Calculated properties

When hexagonal Ga1 In1 Se2 [P6<sub>3</sub>mc, hexagonal] ((0001) in-plane biaxial strain of -0.5%) is calculated with PBE+D3(BJ), the lowest optical-branch frequency at the BZ center (negative for an imaginary mode) is 18.10 cm^-1.

When WSe3 [P-1] is calculated with PET-OMAD-S (machine-learned potential), the lowest optical-branch frequency at the BZ center (negative for an imaginary mode) is 30.26 cm^-1.

We ran MACE-MPA-0 (machine-learned potential) on tetragonal O4 Sr1 Ta1 Zn1 [I4mm, tetragonal] and found that its lowest optical-branch frequency at the BZ center (negative for an imaginary mode) is -86.84 cm^-1.

When monoclinic Ge1 O4 Si1 [P2<sub>1</sub>, monoclinic] is calculated with DFT (PBEsol), the lowest optical-branch frequency at the BZ center (negative for an imaginary mode) is 61.50 cm^-1.

When cubic I3 K6 N1 [Fm-3m, cubic] is calculated with PET-MAD-S 1.6 (machine-learned potential), the lowest optical-branch frequency at the BZ center (negative for an imaginary mode) is -54.01 cm^-1.

When monoclinic HfTiO<sub>4</sub> (hafnium titanate) [P2<sub>1</sub>/c, monoclinic] is calculated with DFT (PBEsol) (remark: doubtful), the lowest optical-branch frequency at the BZ center (negative for an imaginary mode) is -152.4 cm^-1.

When rock salt calcium monosulfide ((111) in-plane biaxial strain of +2.4%) is calculated with AM05, the lowest optical-branch frequency at the BZ center (negative for an imaginary mode) is 204.2 cm^-1, the direction-averaged optical dielectric constant is 5.078, the mean long-wavelength refractive index is 2.253 and the linear birefringence (e-ray index minus o-ray index) is -0.013.

We ran DFT (PBEsol) on a two-dimensional (2D) nanosheet of WS<sub>2</sub> (tungsten(IV) sulfide) (biaxial strain ε<sub>∥</sub> = -1%) and found that its lowest optical-branch frequency at the BZ center (negative for an imaginary mode) is 297.1 cm^-1.